Calculated properties

crystal; space group; system; theory; remark; result
monoclinic HfO2; P21/c; Ti_{Hf}–N_{i} center, charge +2, spin 1/2, about C1 symmetry; PBEsol on HSE06 geometries; -; "net spin on all the Hf atoms 0.03 electrons; net spin on all the N atoms 0.61 electrons; net spin on all the O atoms 0.35 electrons; net spin on all the Ti atoms 0.01 electrons"
Si-I; -; Ga_{Si}–Cr_{i} center, net spin 4 μB at charge +1 and 5 μB at charge 0; DD-r²SCAN; -; "transition level above valence band (+1/0) 0.25 eV; transition level below conduction band (+1/0) 0.90 eV"
cubic ZrC; Fm-3m; Ge diffusing by the vacancy mechanism, on Zr's site, paired with a vacancy of Zr; optB86b-vdW on r²SCAN geometries; "the same calculation in r2SCAN missed its lab check; a lower path may be missing"; activation energy of diffusion at a fixed vacancy concentration 1.94 eV
indium zinc oxide (amorphous, 1 In per 3 Zn); -; O atom (bonded to 4 Zn at 1.93 to 2.07 Å) (the higher in coupling of 2 such), defect-free, quenched sample 5; HSE06 on r²SCAN geometries; "such values missed their lab check; a learned potential made the glass"; quadrupole coupling C_Q of ¹⁷O 2.06 MHz
wurtzite AlN doped with O (6.25% of anion sites), charge-compensated by cation vacancies (2.08% of cation sites); -; (0001) film at +1% biaxial strain, Al47N45O3 cell, uniform polarization reversal through the layered hexagonal structure; GGA-PBEsol; "the same calculation in r2SCAN+rVV10 missed its lab check; real films switch at far lower fields"; "intrinsic coercive field from the path's steepest slope (forward) 30.5 MV/cm; intrinsic coercive field from the path's steepest slope (backward) 30.5 MV/cm"
bare Ni(111) surface; -; ordered monolayer of the thiol C12H10S (R-SH → RS* + ½ H2, R = biphenyl-4-yl), 3.21 molecules per nm², 1 per cell; BEEF-vdW on rev-vdW-DF2 geometries; "this kind of calculation missed its lab check; such changes were mostly too negative"; change in work function on coating -1.23 eV
gallium zinc oxide (amorphous, 2 Ga per 1 Zn); -; "Ga atom (with a share of the trapped electrons; neighbours O at 1.89, 1.91 and 1.95 Å; nearest metal Ga at 2.47 Å; 4.14 Å from the defect) at interstitial H (charge -1; as a hydroxyl; nearest metals Ga at 2.5 Å, Ga at 2.7 Å, Ga at 3.1 Å, Ga at 3.3 Å and Ga at 3.3 Å)"; r2SCAN meta-GGA; "such values missed their lab check; a learned potential made the glass; metals trap two of the electrons; includes a lasting rearrangement of the glass"; "quadrupole coupling C_Q of ⁷¹Ga -26.8 MHz; field-gradient asymmetry η 0.20"
gaseous Fe(C5Me5)(C11H11) (C11H11 has SMILES Cc1ccc(C)[c-]2cccc12); -; from the crystal with space group P21/c, 4 formula units per primitive cell; r²SCAN on an unrelaxed geometry taken from a crystal; -; "energy of the S = 1 state relative to the S = 0 state 139 kJ/mol; energy of the S = 2 state relative to the S = 0 state 264 kJ/mol"
tetragonal HfSiO4; I41/amd; Sc_{Hf}, charge +1, spin 1, about C1 symmetry, nucleus: Si with 4 O at 1.60 to 1.71 Å, 1.71 Å from the atom with the most spin; r²SCAN on HSE06 geometries; "a lower, rearranged state exists; the isotropic part lacks core polarization"; "isotropic ²⁹Si hyperfine coupling a 12.6 MHz; axial ²⁹Si hyperfine coupling b (A∥ = a + 2b) 0.39 MHz"
indium gallium oxide (amorphous, 1 In per 5 Ga); -; O atom (neighbours Ga at 1.86 Å (which has 4 O), Ga at 1.87 Å (4 O), Ga at 1.94 Å (5 O)), defect-free, quenched sample 3, 1 eV broadening, energy scale calibrated to ZnO's measured peak; r²SCAN with a full core hole; "such values missed their lab check; a learned potential made the glass"; "onset of the O K-edge absorption (where the cross-section reaches 0.25 Mb) 532.79 eV; centroid of the O K-edge absorption (over 528 to 548 eV) 538.73 eV; peak energy of the O K-edge absorption (1st of 3 peaks) 534.5 eV; peak energy of the O K-edge absorption (2nd of 3 peaks) 536.3 eV; peak energy of the O K-edge absorption (3rd of 3 peaks) 538.2 eV"
cubic Ta; Im-3m; Rh substituting for Ta at a ⟨100⟩ edge dislocation, Burgers vector ⟨100⟩, line along ⟨011⟩, glide plane (011), one defect per 9.3 Å of line; GGA-PBEsol; -; "distance from Rh to its nearest atom (at the core) 2.59 Å; Löwdin charge of Rh (at the core) 0.24 e; distance of its best site from the core's centre 1.3 Å; excess Voronoi volume of its best site in the clean core -9.6 %"
fluorinated rutile SnO2 (110) facet with 9.3 × 10¹⁴ F atoms/cm²; -; reaction Sn* + 4 F* + NMe3(g) → Sn vacancy + SnF4(NMe3)(g) at a top Sn atom (originally bonded to 5 O and 1 F), 1.29 nm² cell; rev-vdW-DF2//r²SCAN+rVV10; "not checked against measurements; sensitive to the slab's thickness"; overall reaction energy per atom removed 3.26 eV